DFT results

With GGA-PBEsol, we obtain for the (010) surface of VTaNbC3 in Imm2 (4.4 Å film) a surface energy of 1.78 J/m².
With GGA-PBEsol, we obtain for a (010) slab of ordered In0.6Ga0.4P0.8As0.2 in Imm2 (8.1 Å slab) a surface energy of 0.70 J/m².
Calculations on a (11-20) slab of MoN2Ti in P-6m2 (5.7 Å slab) with GGA-PBE (remark: doubtful: it includes the strain energy of another functional's geometry) yield a surface energy of 2.21 J/m².
Calculations on a (001) slab of orthorhombic NiSiTi in Pnma (14.1 Å slab) with LDA (remark: doubtful: it includes the strain energy of another functional's geometry) yield a surface energy of 3.23 J/m².
With GGA-PBE, we obtain for a (110) slab of L10 NiPt (9.6 Å slab) a surface energy of 2.05 J/m².
Calculations on a (110) slab of fcc Cu (7.6 Å slab) with CHGNet 0.3.0 (machine-learned potential) yield a surface energy of 1.13 J/m². When Cu (Fm-3m) is measured, the mean surface energy is 1.65 J/m² (solid-vapour).
Calculations on the (100) surface of PdNiGeSi in Pmn21 (3.5 Å film) with GGA-PBE yield a surface energy of 1.16 J/m².
With GGA-PBEsol, we obtain for a (10-10) slab of Al3InN6Sc2 in P31m (14.8 Å slab) a surface energy of 1.47 J/m².